When a neutral iridium-on-aluminum antisite defect (Ir_Al) (4-fold site) in IrAl6Si2 in P31m, trigonal (supercell size: 27 atoms, reference: pure elements) is calculated with HSE06 hybrid DFT (remark: doubtful: it includes the strain energy of another functional's geometry), the defect formation enthalpy ΔH_f is -0.74 eV.
When a neutral nitrogen-on-carbon antisite defect (N_C) in Zr7C2N5 in P-1, triclinic (supercell size: 28 atoms, reference: pure elements) is calculated with GGA-PBEsol, the defect formation enthalpy ΔH_f is -1.88 eV.
When a neutral selenium-on-mercury antisite defect (Se_Hg) (site 3 of 3) in CdHg6ZnSe8 in P-42m, tetragonal (supercell size: 32 atoms, reference: pure elements) is calculated with SG4 (remark: doubtful: it includes the strain energy of another functional's geometry), the defect formation enthalpy ΔH_f is 1.67 eV.
When a neutral tin-on-niobium antisite defect (Sn_Nb) in NbSn2S6 in R-3, rhombohedral (supercell size: 36 atoms, reference: pure elements) is calculated with r2SCAN+D3(BJ), the defect formation enthalpy ΔH_f is 1.72 eV.
When a neutral silver-site vacancy (V_Ag) in Sc4AuAg2In in R-3m, rhombohedral (supercell size: 32 atoms, reference: pure elements) is calculated with GGA-PBEsol, the defect formation enthalpy ΔH_f is 1.35 eV.
We ran r2SCAN+SOC on a neutral carbon-site vacancy (V_C) in Hf4ZrCN4 in I4mm, tetragonal (supercell size: 50 atoms, reference: pure elements) (remark: doubtful: it includes the strain energy of another functional's geometry) and found that its defect formation enthalpy ΔH_f is 2.15 eV.
We ran rVV10 on a neutral Se vacancy (6-fold site) in Sb2Se in P-3m1 (36-atom cell, Se-rich) and found that its defect formation enthalpy ΔH_f is 1.92 eV.
When a neutral vanadium-site vacancy (v_V) in V2CrMn in Fm-3m, cubic (supercell size: 32 atoms, reference: pure elements) is calculated with SevenNet-l3i5 (machine-learned potential), the defect formation enthalpy ΔH_f is 2.54 eV.
When a neutral lanthanum-site vacancy (V_La) in double perovskite LiLa2RuO6 (supercell size: 40 atoms, reference: pure elements) is calculated with MACE-MPA-0 (machine-learned potential) (remark: not the ground state), the defect formation enthalpy ΔH_f is 9.66 eV.
We ran GGA-PBEsol on a neutral ruthenium-site vacancy (V_Ru) in HfRu3C in Pm-3m, cubic (supercell size: 40 atoms, reference: pure elements) and found that its defect formation enthalpy ΔH_f is 2.07 eV.
When a neutral tellurium-site vacancy (V_Te) (site 4 of 4) in Mo4SSe3Te4 in P1, triclinic (supercell size: 24 atoms, reference: pure elements) is calculated with PET-OMat-S (machine-learned potential) (remark: doubtful: it includes the strain energy of another functional's geometry), the defect formation enthalpy ΔH_f is 2.16 eV.
When a neutral zinc-site vacancy (V_Zn) in CdHgZn2Te4 in Pmm2, orthorhombic (supercell size: 32 atoms, reference: pure elements) is calculated with HSE06 hybrid DFT (remark: doubtful: it includes the strain energy of another functional's geometry), the defect formation enthalpy ΔH_f is 3.11 eV.